* BiAuCa2 (Fm-3m): r2SCAN+rVV10 (remark: without LO-TO splitting) highest zone-center phonon frequency 178 cm⁻¹
* SnCaF6 (R-3): DFT-r2SCAN (remark: without LO-TO splitting) highest zone-center phonon frequency 614 cm⁻¹
* LiLuW2O8 (P2/c): DFT-r2SCAN (remark: without LO-TO splitting) highest zone-center phonon frequency 921 cm⁻¹
* Ag6TaVS8 (P-4m2): r2SCAN+rVV10 (remark: without LO-TO splitting) highest zone-center phonon frequency 401 cm⁻¹